Computed values

formula & system & theory & remark & isotropic ¹⁷O hyperfine coupling a [MHz] & axial ¹⁷O hyperfine coupling b (A∥ = a + 2b) [MHz] \\
\hline
hafnon (HfSiO₄) & Si monovacancy adjacent to a P atom occupying a Si lattice site, charge 0, spin 1/2, about C1 symmetry, nucleus: O with 1 O at 1.31 Å and 2 Hf at 2.18 to 2.29 Å, 1.31 Å from the atom with the most spin & r2SCAN on HSE06 geometries & in a test radical the isotropic part was over 25% off the all-electron value & -38.9 & -47.7 \\
zincite (ZnO) & Ru atom occupying a Zn lattice site, charge 0, spin 2, about Cs symmetry, nucleus: O with 3 Zn at 1.95 to 1.98 Å and 1 Ru at 2.08 Å, 2.08 Å from the atom with the most spin, mean of 2 alike & r2SCAN on HSE06 geometries & in a test radical the isotropic part was over 25% off the all-electron value & -16.2 & -1.20 \\